DFT-r2SCAN predicts that La4Co2Cu5Si8 (P-42m) has a cell volume per atom of 17.7 Å3/atom.

DFT-r2SCAN predicts that ScMgAl4 (F-43m) has a cell volume per atom of 18.1 Å3/atom.

r2SCAN+rVV10 gives PbLuO2F (Pnma) a ρ of 8.88 g/cm3, a decomposition energy ΔEd (compound minus competing phases) of 29 meV/atom and a cohesive energy Ec of 5.85 eV per atom.

DFT-r2SCAN predicts that LiFe6PdN2 (Cm) has a heat of formation of -0.16 eV per atom.